First-principles data

tetragonal (P42/nmc) ZrO2 co-doped with Gd on 6.25% and Sc on 6.25% of the cation sites, with compensating vacancies on 3.12% of the O sites, stress-free, Zr28Gd2Sc2O62 SQS supercell, one configuration / r²SCAN (remark: the same calculation in r2SCAN+rVV10 missed its lab check; a more distorted form of the stress-free polar phase is lower; the tetragonal cell has distorted in this method) / energy relative to the polar o-phase (Pca2_1): -14.7 meV per formula unit
monoclinic (P21/c) ZrO2, stress-free / RPA@r²SCAN on r²SCAN+rVV10 geometries (remark: not checked against measurements) / energy relative to the polar o-phase (Pca2_1): -39.3 meV per formula unit
charge-compensated Zn-doped tetragonal ZrO2 (P42/nmc) with Zn on 3.12% of cation sites and vacancies on 1.56% of O sites, stress-free, Zr31ZnO63 SQS supercell, one configuration / HSE06 on r²SCAN+rVV10 geometries (remark: the same calculation in r2SCAN+rVV10 missed its lab check) / energy relative to the polar o-phase (Pca2_1): 17.8 meV per formula unit
monoclinic (P21/c) ZrO2 with Ge on 6.25% of cation sites, the dopants filling adjacent cation planes in turn, normal to the polar phase's b axis, Zr30Ge2O64 supercell, zero stress / HSE06 on r²SCAN+rVV10 geometries (remark: not checked against measurements) / energy relative to the polar o-phase (Pca2_1): -55.8 meV per formula unit
monoclinic (P21/c) Hf0.5Zr0.5O2 with Y on 6.25% and Sc on 6.25% of cation sites and compensating vacancies on 3.12% of O sites, stress-free, Hf14Zr14Y2Sc2O62 SQS supercell, one configuration / r²SCAN+rVV10 (remark: not checked against measurements; the polar phase is strongly distorted) / energy relative to the polar o-phase (Pca2_1): -17.8 meV per formula unit
non-polar orthorhombic (Pbcn) Hf0.5Zr0.5O2 with Pb on 3.12% of the cation sites and compensating vacancies on 1.56% of the O sites, stress-free, one quasi-random Zr16Hf15PbO63 cell / GGA-PBEsol (remark: not checked against measurements) / energy relative to the polar o-phase (Pca2_1): 90.5 meV per formula unit
tetragonal (P42/nmc) HfO2 with Fe on 18.8% of the cation sites and compensating vacancies on 4.69% of the O sites, stress-free, one quasi-random Hf26Fe6O61 cell / LDA (remark: the same calculation in r2SCAN+rVV10 missed its lab check; the tetragonal cell is distorted, and is tetragonal only on average) / energy relative to the polar o-phase (Pca2_1): -26.8 meV per formula unit
charge-compensated Lu-doped tetragonal HfO2 (P42/nmc) with Lu on 6.25% of cation sites and vacancies on 1.56% of O sites, stress-free, Hf30Lu2O63 SQS supercell, one configuration / r²SCAN (remark: the same calculation in r2SCAN+rVV10 missed its lab check; the tetragonal cell has distorted in this method) / energy relative to the polar o-phase (Pca2_1): 48.0 meV per formula unit
antipolar orthorhombic Pbca Hf0.5Zr0.5O2 with cation fractions of 3.12% scandium and 3.12% tantalum, stress-free, Hf15Zr15ScTaO64 SQS supercell, one configuration / r²SCAN (remark: not checked against measurements) / energy relative to the polar o-phase (Pca2_1): -12.8 meV per formula unit
O-deficient monoclinic Hf0.5Zr0.5O2 (P21/c) with 3.12% of O sites vacant and uncompensated, stress-free, Hf16Zr16O62 SQS supercell, one configuration / HSE06 on r²SCAN+rVV10 geometries (remark: not checked against measurements) / energy relative to the polar o-phase (Pca2_1): -53.4 meV per formula unit
(La,Nb)-codoped HfO2 in the non-polar Pbcn phase, with La on 3.12% and Nb on 3.12% of cation sites, stress-free, Hf30LaNbO64 SQS supercell, one configuration / LDA (remark: not checked against measurements) / energy relative to the polar o-phase (Pca2_1): 109.5 meV per formula unit
monoclinic (P21/c) HfO2 with Y on 6.25% of the cation sites and compensating vacancies on 1.56% of the O sites, stress-free, one quasi-random Hf30Y2O63 cell / HSE06 on r²SCAN+rVV10 geometries (remark: not checked against measurements) / energy relative to the polar o-phase (Pca2_1): -58.9 meV per formula unit
Ge:Hf0.5Zr0.5O2, tetragonal P42/nmc, 3.12% cation-site substitution with 1.56% O-site vacancies that are not charge-compensated, stress-free, Zr16Hf15GeO63 SQS supercell, one configuration / HSE06 on r²SCAN+rVV10 geometries (remark: the same calculation in r2SCAN+rVV10 missed its lab check; the tetragonal cell is distorted, and is tetragonal only on average) / energy relative to the polar o-phase (Pca2_1): 26.6 meV per formula unit
antipolar orthorhombic (Pbca) HfO2 with Zr on 25% of the cation sites, with the dopants filling adjacent cation planes in turn, normal to the polar phase's c axis, stress-free, Hf24Zr8O64 cell / r²SCAN+rVV10 (remark: not checked against measurements) / energy relative to the polar o-phase (Pca2_1): -18.2 meV per formula unit
orthorhombic antipolar Hf0.5Zr0.5O2 (space group No. 61, Pbca) containing lutetium on 12.5% of its cation sites and charge-balancing oxygen vacancies on 3.12% of its O sites, stress-free, Hf14Zr14Lu4O62 SQS supercell, one configuration / r²SCAN (remark: not checked against measurements) / energy relative to the polar o-phase (Pca2_1): -0.9 meV per formula unit
Hf0.5Zr0.5O2 with the monoclinic P21/c structure, N incorporated on 6.25% of anion sites, O-site vacancies (3.12%) providing charge compensation, stress-free, Hf16Zr16O58N4 SQS supercell, one configuration / LDA (remark: not checked against measurements) / energy relative to the polar o-phase (Pca2_1): -46.3 meV per formula unit